Calculated properties

HfZrO4 [Pc], C_{O}–Ti_{Hf}, polar orthorhombic phase, alternating Hf/Zr (001) layers, charge state +1, S = 1/2, O site coordinated by 2 Hf and 1 Zr (average distance 2.11 Å), approximately C1 symmetry
functional: HSE06
remark: this charge is never the stable one
net spin on all the C atoms: 0.61 electrons
net spin on all the Hf atoms: 0.06 electrons
net spin on all the O atoms: 0.27 electrons
net spin on all the Ti atoms: -0.04 electrons
net spin on all the Zr atoms: 0.10 electrons

acid hydrolysis of the Si–Br bond in Si(SiH3)3–Br (a cluster model of halogen-etched silicon) by H3O⁺ in aqueous solution, 4 extra explicit H2O, [etchant] = 1 M, associative pathway
functional: r2SCAN-D4/SMD//B3LYP-D4
remark: this method missed its lab check; in ωB97M-V/SMD it lies below a neighboring minimum, so is no barrier from that side; probably too high, as the hydronium must stay beside the bond
Gibbs energy of the second transition state relative to the separated reactants (Si-Br breaks and H transfer, 25 °C): 40.8 kJ/mol

an In vacancy near the interface of pseudomorphic In0.5Ga0.5As on InP(001), 3.7 Å into the InP from interface 1, at a site bonded to 4 P
functional: HSE06
remark: one site in one model; a metastable level; the defect moves or rebonds away from this site; not converged with the cell's size; this method missed its lab check
transition level above valence band of In0.5Ga0.5As (-1/-2): 0.47 eV
transition level below conduction band of In0.5Ga0.5As (-1/-2): 0.04 eV
transition level above valence band of InP (-1/-2): 0.93 eV
transition level below conduction band of InP (-1/-2): 0.39 eV

single Pb atom on free-standing monolayer 1H-WSe2 with one Se of the top layer substituted by O, deposited from above, final relaxed position, 81 atoms in the periodic sheet
functional: HSE06+rVV10 on r2SCAN+rVV10 geometries
highest filled level relative to the vacuum (on the atom's side): -4.15 eV
lowest empty level relative to the vacuum (on the atom's side): -3.48 eV

amorphous oxide with a metal composition of In:Ga:Zn = 1:3:6, O atom (bonded to 4 Zn; 2.98 Å from the defect) at an O vacancy (charge +2; the missing O was bonded to 2 Ga and 2 Zn; nearest metals Zn at 2.1 Å, Ga at 2.5 Å, Zn at 2.5 Å, Ga at 3.3 Å and Ga at 3.3 Å)
functional: LAK on r2SCAN geometries
remark: such values missed their lab check; a learned potential made the glass; includes a lasting rearrangement of the glass
quadrupole coupling C_Q of ¹⁷O: -2.40 MHz

the aqueous cleavage of the Si-O bond of Si(OH)2F-OSiH3 (a cluster model of SiO2) by H3PO4 with H3O⁺, 3 further explicit waters, etchant at 1 mol/L, its parts already together, an alternative to the lowest path found, associative path
functional: r2SCAN-D4/SMD//B3LYP-D4
remark: this method missed its lab check
Gibbs energy barrier at 25 °C (largest rise from the reactants or any minimum reached first): 66.9 kJ/mol

the reaction MoO2(acac)2* + O* → MoO2(CH3C(O)CC(CH3)O)(acac)* + OH* on Mo(110) precovered with 9.1 O per nm², 1.75 nm² cell, acac: acetylacetonate
functional: harmonic transition-state theory on optB88-vdW//rev-vdW-DF2
remark: the same calculation in rev-vdW-DF2 missed its lab check on clean surfaces' barriers; may be too fast, as any rise to the separated fragments isn't counted
log10 of the forward rate constant in s⁻¹ (200 °C, per site at unit coverages): -3.4
log10 of the forward rate constant in s⁻¹ (300 °C, per site at unit coverages): -0.5
log10 of the forward rate constant in s⁻¹ (400 °C, per site at unit coverages): 1.5

clean InAs(001)(2×4)-β2, reaction GaCl3(g) → GaCl2* + Cl* (dissociative adsorption; GaCl2 goes to the As atom and Cl to the In atom) at a threefold atom at the trench's edge and the dimer atom that it bears (bare In and bare As), 2.96 nm² simulation cell
functional: transition-state theory on rev-vdW-DF2//r2SCAN+rVV10
remark: r2SCAN+rVV10 missed its lab check on barriers; a lower path may exist
log10 of the rate constant of crossing the barrier in s⁻¹ (from the adsorbed state, 400 °C): 8.2
log10 of the rate constant of crossing the barrier in s⁻¹ (from the adsorbed state, 550 °C): 9.0
log10 of the rate constant of crossing the barrier in s⁻¹ (from the adsorbed state, 700 °C): 9.6

cubic Ga7AlAs8 [F-43m], Fe_{i} center, ordered phase of the alloy
functional: HSE06
remark: a lower state may be missing; spin-orbit coupling matters here, and is left out; less sure for a partly filled d or f shell; a charge may not be stable; this method missed its lab check
transition level above valence band (+2/+1): 0.11 eV
transition level below conduction band (+2/+1): 1.37 eV

cubic Mo3Si [Pm-3n], Cr3Si-type crystal, [111] tensile test, cell otherwise free to relax
functional: r2SCAN
stiffness of the softest long-wavelength acoustic wave (at 17.5% tensile strain): 33.7 GPa

a-MgSiO3, reaction Mg-O + HCl → Mg-Cl + H-O of one molecule with one Mg-O bond, one scissile bond of 1.91 Å picked for a low-energy TS, attacked Mg centre bearing 5 O, departing O bearing 1 Si and 2 Mg at 88° and 170° to the scissile bond
functional: PBE0-D3(BJ) on r2SCAN+rVV10 geometries
remark: the same calculation in r2SCAN+rVV10 missed its lab check on reaction energies; a learned potential made the glass; other bonds change too; the search is unsure in glasses with a metal; the molecule falls apart with no barrier; the attacked bond doesn't fully break
reaction energy (from the free gas and the empty glass, negative if favourable): -1.35 eV

monoclinic InGaZnO4 [P2/m], Rh_{Ga} center, Ga and Zn ordered in rows, charge -1, spin 1/2, about Cs symmetry, nucleus: Ga with 5 O at 1.87 to 2.15 Å, 5.51 Å from the atom with the most spin
functional: DD-PBE0 on HSE06 geometries
remark: rough, as it's sensitive to the k-mesh; the isotropic part lacks core polarization
isotropic ⁶⁹Ga hyperfine coupling a: 5.80 MHz
axial ⁶⁹Ga hyperfine coupling b (A∥ = a + 2b): 0.46 MHz

SiBr2 adsorbed on Si-terminated HfSi(210) (axes b < c < a)
functional: detailed balance with unit sticking on r2SCAN+rVV10//rev-vdW-DF2
remark: the same calculation in rev-vdW-DF2 missed its lab check on binding energies; some starts fell apart, so it may be short-lived
log10 of the desorption rate constant in s⁻¹ (200 °C): -15.1
log10 of the desorption rate constant in s⁻¹ (300 °C): -9.5
log10 of the desorption rate constant in s⁻¹ (400 °C): -5.7

4H-SiC [P63mc], Ti on Si's site next to interstitial N, 4H polytype, charge 0, spin 1/2, on the quasi-cubic site of Si, about Cs symmetry, nucleus: Ti with 1 N at 1.92 Å and 4 C at 2.01 to 2.06 Å, part of the defect, 1.92 Å from the atom with the most spin
functional: PBEsol on HSE06 geometries
remark: not checked against measurements
quadrupole coupling eQVzz/h of ⁴⁷Ti: -47.6 MHz

fluorinated anatase TiO2(101), with 5.2 terminal F and 5.2 bridging F per nm², after adsorbing 6.9 HF per nm², in-plane supercell area: 1.16 nm2
functional: r2SCAN+rVV10
remark: a rebuilt layer, which a real surface needn't reach; from a provisional projection
mean ICOHP of the intact back bonds to Ti before the modification (surface O bonded to 1 H of the added atoms): -3.98 eV
mean ICOHP of the intact back bonds to Ti after the modification (surface O bonded to 1 H of the added atoms): -3.85 eV

a shorted capacitor of wurtzite ZnO (0001) between CoAl(110) electrodes, 8 cation planes thick, CsCl-type CoAl strained to fit the film, single domain
functional: HSE06 band edges on the r2SCAN+rVV10 line-up
remark: this method missed its lab check; an interface reacted; carriers spilled into the film in r2SCAN+rVV10, so barriers and fields reflect a pinned band edge, not the interface
electron barrier (interface that the polarization points away from): -0.55 eV
electron barrier (interface that the polarization points toward): 0.65 eV
hole barrier (interface that the polarization points away from): 3.09 eV
hole barrier (interface that the polarization points toward): 1.89 eV